Computed values

Task: estimate the HSE12s result for In2CuGa3O6 (C2/m).
Answer: theoretical Eg 0.00 eV

Task: estimate the LDA result for Be2Ta (P6/mmm).
Answer: average volume per atom 11.0 Å3/atom

Task: estimate the evGW0@r²SCAN result for BaH2CdO2Cl2 (P3m1).
Answer: theoretical min. direct gap 5.320 eV

Task: estimate the PET-OMAD-S (machine-learned potential) result for PtAg (P-6m2).
Answer: average volume per atom 15.7 Å3/atom